Calculated properties

tungsten molybdenum carbide (WMoC2) (space group Pmm2), neutral tungsten monovacancy, 32-atom cell | DFT (LDA) | density of states within about 0.4 eV of the Fermi level: 0.311 states/eV per atom
alpha-Ta5Si3 (space group I4/mcm), Sb substituting for Si (9-fold site), 16.7% Sb | rSCAN | density of states within about 0.4 eV of the Fermi level: 0.414 states/eV per atom
niobium molybdenum tantalum sulfide (NbMo2TaS8) (space group P-6m2), neutral hydrogen interstitial, 36-atom cell | DFT (LDA) | density of states within about 0.4 eV of the Fermi level: 0.286 states/eV per atom
ZrCo2 (space group Fd-3m), Mo substituting for Co, 25% Mo | DFT (PBE) | density of states within about 0.4 eV of the Fermi level: 1.079 states/eV per atom
alpha-zirconium | DFT (LDA) | density of states within about 0.4 eV of the Fermi level: 1.141 states/eV per atom
TaSiC2 (space group R3m), phosphorus-for-carbon substitution (next to 3 Si and 1 Ta), 1 in 14 | DFT (PBEsol) | density of states within about 0.4 eV of the Fermi level: 0.320 states/eV per atom
platinum titanium silicide (Pt6TiSi2) (space group P3) | DFT (PBE) | density of states within about 0.4 eV of the Fermi level: 0.251 states/eV per atom
tin molybdenum selenide (SnMoSe4) (space group P-6m2), bismuth-for-tin substitution, 1 in 4 | DFT (LDA) | density of states within about 0.4 eV of the Fermi level: 0.362 states/eV per atom
1T-tantalum diselenide, titanium-for-tantalum substitution, under -3% of biaxial strain in the (0001) plane, 1 in 9 | optB88-vdW | density of states within about 0.4 eV of the Fermi level: 0.462 states/eV per atom
W5MoN6 (space group Pmm2), neutral W vacancy (site 3 of 3), 24-atom cell | revPBE (remark: doubtful: the average over energy may be far from the value at the Fermi level itself, and can even change the other way) | density of states within about 0.4 eV of the Fermi level: 0.458 states/eV per atom
tin platinum selenide (SnPt2Se6) (space group P-3m1), neutral tin-on-platinum antisite defect, 36-atom cell | DFT (r2SCAN) (remark: doubtful: the average over energy may be far from the value at the Fermi level itself, and can even change the other way) | density of states within about 0.4 eV of the Fermi level: 0.109 states/eV per atom
hafnium tantalum niobium carbide (HfTaNbC3) (space group Imm2), neutral hafnium monovacancy, 30-atom cell | DFT (r2SCAN) | density of states within about 0.4 eV of the Fermi level: 0.243 states/eV per atom
Pb3SiC2, fluorine-for-carbon substitution (4-fold site) in a sheet, 1 in 8 | DFT (PBEsol) (remark: doubtful) | density of states within about 0.4 eV of the Fermi level: 0.323 states/eV per atom
Fe2Pt3PdNi2 intermetallic (space group Cmmm), cobalt-for-iron substitution, 25% Co | revPBE | density of states within about 0.4 eV of the Fermi level: 1.023 states/eV per atom | spin polarisation near the Fermi level: -58.06 % | net spin moment of the cell: 17.96 μB | largest spin moment on one atom: 3.281 μB
Cd4S3Te (space group R-3m), aluminum-for-cadmium substitution (next to 6 S), 1 in 16 | DFT (PBEsol) | density of states within about 0.4 eV of the Fermi level: 0.127 states/eV per atom
cobalt nickel germanide (CoNi2Ge6) (space group Immm) | DFT (PBE) | density of states within about 0.4 eV of the Fermi level: 0.393 states/eV per atom